Simulation summary

Task: estimate the PET-OMat-S (machine-learned potential) result for a neutral Hg vacancy in MgHgI2 [P63/mmc] (32-atom cell, from the pure elements).
Answer: E_form -0.1 eV

Q: What does HSE06+D3(BJ) give for neutral Pt on the Se site (Pt(Se)) (site 2 of 3) in Pt3TeS2Se3 [P3m1] (36-atom cell, from the pure elements) (remark: doubtful: it includes the strain energy of another functional's geometry)?
A: The E_form is 1.5 eV.

Task: estimate the HSE06 hybrid DFT result for a neutral Tl vacancy in KTlCl2 [R-3m] (28-atom cell, from the pure elements) (remark: doubtful: it includes the strain energy of another functional's geometry).
Answer: E_form 3.1 eV

Task: estimate the DFT (PBEsol) result for a neutral interstitial H atom (H(i)) in TiTaAl4 [Cmcm] (36-atom cell, from the pure elements).
Answer: E_form 0.3 eV

Task: estimate the DFT-LDA result for the neutral P self-interstitial (P(i)) in Zr2Cu2P3 [P-1] (28-atom cell, from the pure elements) (remark: doubtful: it includes the strain energy of another functional's geometry).
Answer: E_form 1.9 eV

Q: What does r2SCAN+D3(BJ) give for the neutral Sr self-interstitial (Sr(i)) in ordered Ba0.5Sr0.125Ca0.375 [P4/mmm] (32-atom cell, from the pure elements)?
A: The E_form is 1.1 eV.

Task: estimate the r2SCAN meta-GGA result for a neutral N monovacancy (V(N)) (site 3 of 4) in Zr3WN6 [Cmc21] (40-atom cell, from the pure elements) (remark: doubtful: it includes the strain energy of another functional's geometry).
Answer: E_form 3.0 eV

Q: What does DFT (PBEsol) give for a neutral Zn monovacancy (V(Zn)) (14-fold site) in ordered Ru2ZnSn0.5Ge0.5 [P4/mmm] (32-atom cell, from the pure elements)?
A: The E_form is 2.0 eV.